Computed values

Task: estimate the r2SCAN+rVV10 result for a single adsorbed Al atom on Al(111) surface-alloyed with Ga to 25% of the top layer (remark: the added element's arrangement is assumed).
Answer: dTS(ad–Al), shortest, lowest-barrier hop 2.60 Å, zTS − z_top(clean) for the lowest-barrier hop 1.93 Å and size of the adatom's Hirshfeld spin moment at the activated state of the easiest hop 0.00 μ_B